{"compound": "Al6NiCuRh4", "space_group": "C2/m", "method": "r2SCAN+rVV10", "mixing energy relative to Rh2CuAl3 and Rh2NiAl3 in the Cmmm structure [meV/atom]": 1.765}